According to PBEsol on r2SCAN+rVV10 geometries, a Pca2_1 Hf0.5Zr0.5O2 (010) slab in vacuum (8 cation layers) (polar axis c, Hf and Zr in alternate planes, with 2 H2O taken up on each face per 27 Å² cell) (remark: not checked against measurements; sensitive to the arrangement of H) has an abs. face-to-face vacuum-level offset of 0.00 eV.